formula, symmetry, system, method, remark, result
GeSe2Sn, -, "ultrathin sheet, +1.2% biaxial strain in its plane", rev-vdW-DF2, -, electron affinity χ 4.12 eV
CaO6SrTi2, Pmm2, -1% biaxial strain in the (001) plane, r2SCAN meta-GGA, -, E_strain 2.287 meV/atom; average in-plane stress (tensile positive) -3.020 GPa
Sb8Te3Se9, Pm, +1% uniaxial strain along [010], PBE+D3(BJ), -, volume per atom 27.7 Å3/atom
GaLiP2Sr, I-4m2, +2% uniaxial strain along [110], GGA-PBEsol, -, mean ε_trans -0.534 %
Cd3SeTe2, C2, "+3% biaxial strain in the (001) plane, other dimensions held", bond-order (force field), doubtful: it relaxed to a cell whose proportions differ from the given one's by over 8%, E_strain 11.03 meV/atom; average in-plane stress (tensile positive) 1.959 GPa
AsCoRu, P4/nmm, -, DFT-LDA, -, calculated Eg 0.00 eV
Sc3LaB, Pm-3m, on the lattice of Sc3LaN, rSCAN, -, calculated Eg 0.00 eV
Co3Fe4Rh, P4/mmm, -, MACE-MPA-0 (machine-learned potential), -, ΔEf -0.04 eV/atom